Calculated properties

Mg2CaSr3Ba2Si4O16 [P3m1] by r2SCAN => volume 12.9 Å³ per atom
ZrSc3 [P63/mmc] by r2SCAN => reflectance (450 nm) 59 %, reflectance (550 nm) 56 %, reflectance (633 nm) 56 %, reflectance (650 nm) 55 %
Zn4AuPt [C2/m] by r2SCAN => resistivity times mean free path along worst axis 14.4 ×10⁻¹⁶ Ω m²
Nb3AlN [Cmcm] by r2SCAN => mean Bader basin volume (Nb) 16.0 Å³, mean Bader basin volume (Al) 15.3 Å³, mean Bader basin volume (N) 10.2 Å³
Hf6BBi2 [P-62m] by r2SCAN => reflectance (450 nm) 47 %, reflectance (550 nm) 54 %, reflectance (633 nm) 53 %, reflectance (650 nm) 53 %
AuBaF6 [P-1] by r2SCAN shifted to the HSE06 gap => calculated onset above band gap 0.05 eV, onset of direct absorption at 10 per μm 2.65 eV, direct absorption at 589 nm 0.00 per μm, efficiency of an ideal solar cell 0.5 μm thick by direct absorption 5.0 %
CuMg2InS4 [I-42m] by r2SCAN => field gradient Vzz (Cu) 0.86 ×10²¹ V/m², field gradient's asymmetry (Cu) 0.00, quadrupole coupling size (Cu) 4.58 MHz, highest NQR line (Cu) 2.29 MHz, field gradient Vzz (Mg) -0.088 ×10²¹ V/m², field gradient's asymmetry (Mg) 0.00
AuPd5P [P4/mmm] by r2SCAN => colour CIELAB (L*) 79, colour CIELAB (a*) 0.00, colour CIELAB (b*) 5, colour CIELAB (C*) 5
SrBi2O6 [P63/mcm] by r2SCAN => distance to the next valence band 0.09 eV
Cu2YSb2O4S2 [I4/mmm] by r2SCAN+rVV10 => mean Bader charge (Y) 2.27 e, mean Bader charge (Cu) 0.55 e, mean Bader charge (Sb) 1.91 e, mean Bader charge (O) -1.36 e, mean Bader charge (S) -0.87 e
C16H14O10 [P-1] by r2SCAN+rVV10 => distance to the next valence band 0.31 eV
VBaF7 [P21/m] by r2SCAN shifted to the HSE06 gap => refractive index at 589 nm (along b) 1.74, refractive index at 589 nm (nearly perpendicular to the bc plane) 1.74, refractive index at 589 nm (at 4° from c) 1.76
Ba3Te2O9 [P63/mmc] by r2SCAN shifted to the HSE06 gap => refractive index at 589 nm (across c) 1.92, refractive index at 589 nm (along c) 1.91
Ta4InS8 [P63/mmc] by r2SCAN => volume 23.7 Å³ per atom
Lu5Ge3O [I4/mcm] by r2SCAN => field gradient Vzz (O) 0.09 ×10²¹ V/m², field gradient's asymmetry (O) 0.00, quadrupole coupling size (O) 0.055 MHz, highest NQR line (O) 0.017 MHz
SnBiNaCl6 [P-31c] by r2SCAN+rVV10 => energy above hull 28 meV/atom, cohesive energy 3.07 eV/atom, density 3.68 g/cm³, formation energy with spin-orbit coupling -1.353 eV/atom
BiFrSe2 [R-3m] by r2SCAN shifted to the HSE06 gap+SOC => calculated onset above band gap 0.39 eV, onset of direct absorption at 10 per μm 1.80 eV, direct absorption at 589 nm 18 per μm, efficiency of an ideal solar cell 0.5 μm thick by direct absorption 22.0 %
AuSbSe [Cm] by r2SCAN+rVV10 => plasma frequency 3.36 eV, rms Fermi velocity 6.92 ×10⁵ m/s, resistivity times mean free path 32.5 ×10⁻¹⁶ Ω m², lowest plasma frequency 2.62 eV, highest plasma frequency 3.77 eV, resistivity times mean free path along best axis 26.7 ×10⁻¹⁶ Ω m²
CaSc2Cu3 [P4/mmm] by r2SCAN => states at the Fermi level per eV per atom of its element (Ca 3d) 0.56, states at the Fermi level per eV per atom of its element (Sc 3d) 0.88, states at the Fermi level per eV per atom of its element (Cu 3d) 0.094
C9H8ClN9O6 [P-1] by r2SCAN+rVV10 => electrons per atom (filled shells, N 2p) 2.8, band centre from the valence band top (filled shells, N 2p) -5.99 eV, electrons per atom (filled shells, Cl 3p) 5.7, band centre from the valence band top (filled shells, Cl 3p) -0.42 eV
MgTi2O10P2 [Fdd2] by r2SCAN => distance to the next valence band 0.00 eV
PtIr3Sc4 [P4/mmm] by r2SCAN => states at Fermi level with spin-orbit coupling 0.33 per eV per atom, cohesive energy with spin-orbit coupling 6.18 eV/atom
Rb2N2Se [C2/c] by r2SCAN+rVV10 => distance to the next valence band 0.00 eV
Cr2AgYO8 [I-4] by r2SCAN => distance to the next valence band 0.07 eV